r2SCAN meta-GGA predicts that cubic perovskite barium zirconium oxide has a mean electron effective mass of 0.52 electron masses.

GGA-PBE gives Na2Pb2Cl3I3 (P-4m2) (at 0.5 GPa) (remark: doubtful) a mean electron effective mass of 0.44 electron masses.

DFT-LDA gives demicheleite-(Br) (bismuth thiobromide) (uniaxially strained by +2.4% along [010]) a mean electron effective mass of 0.40 electron masses.

revPBE gives Ba3SnS5 (I4/mcm) a mean electron effective mass of 0.71 electron masses.

DFT-LDA predicts that PbSnO2 (Cmc21) has a mean electron effective mass of 0.25 electron masses.

SCAN predicts that CsCl-type caesium bromide (Pm-3m) (P = 1 GPa) has a mean electron effective mass of 0.52 electron masses.

GGA-PBEsol predicts that Li4YNbN4 (P2/m) (remark: doubtful) has a mean electron effective mass of 0.58 electron masses.

rSCAN predicts that AlBN2 (R3m) has a mean electron effective mass of 0.42 electron masses.

GLLB-SC gives a free-standing 2D crystal of Cu2WS2Se2 (under an in-plane biaxial strain of -1.6%) a mean electron effective mass of 1.16 electron masses.

r2SCAN+D3(BJ) gives Rb2CaH2Cl2 (P4/mmm) a mean electron effective mass of 0.90 electron masses.

GGA-PBEsol predicts that CsCaIBr2 (P4/mmm) has a mean electron effective mass of 0.31 electron masses.

GGA-PBEsol gives ordered Cd0.5Mg0.5S0.5Se0.5 (Pmm2) a mean electron effective mass of 0.16 electron masses.

WC predicts that Ba2ZrSnO6 (P4/mmm) has a mean electron effective mass of 0.31 electron masses.

PW91 gives InGa2N3 (P3m1) (+6.75% shear deformation between [11-20] and [0001]) (remark: doubtful: the differences between the cells may be largely numerical noise or rounding) a mean electron effective mass of 0.09 electron masses.

GLLB-SC predicts that potassium hexabromoselenate(IV) (Fm-3m) has a mean electron effective mass of 0.40 electron masses.

PW91 gives TiRuO3 (R3c) a mean electron effective mass of 1.38 electron masses.